- InMg2PN4 (Pmn2_1): MACE-MPA-0 (machine-learned potential) atomic volume 12.2 Å³ per atom
- Ag4Au3 (Immm), uniaxially strained by +3.6% along [010]: EAM (force field) lowest zone-center optical phonon frequency (negative if imaginary) 29.98 cm^-1
- RhZr3 (Pm-3n): WC DOS within ~0.2 eV of E_F 1.309 states/eV per atom
- Nb3Al5 (Fmm2): r2SCAN atomic volume 16.7 Å³ per atom
- ZnHg2CdTe2S2 (Amm2): HSE06 enthalpy of formation -0.42 eV/atom
- rock-salt ZnSe, (001) biaxial strain, ε = +3%: LDA DOS within ~0.2 eV of E_F 0.356 states/eV per atom, Fermi velocity averaged over the Fermi surface 4.947 10⁵ m/s, E_strained − E_unstrained 14.73 meV/atom, half-trace of the in-plane stress tensor (compression negative) 4.120 GPa
- RbLi2PSe2S2 (Fmm2): r2SCAN mass density 3.017 g/cc, average nearest-neighbor distance 2.387 Å, lattice constant a 9.408 Å, cell length b 9.743 Å, unit-cell parameter c 8.463 Å, avg. NN distance (S) 2.048 Å
- MnMgSi (P4/nmm): PBEsol+DMFT (remark: not the ground state) calculated band gap 0.00 eV